- ZrCp(NMe2)3 adsorbed on bare Ir(111), coverage 0.98 per nm², intact: vdW-DF2 (remark: at best metastable, as a reacted form is lower in r2SCAN+rVV10) shortest adsorbate–surface N–Ir distance 2.28 angstrom